{"compound": "TiZrPtS₆", "system": "2D slab", "method": "PBE", "E_form [eV atom⁻¹]": -1.0}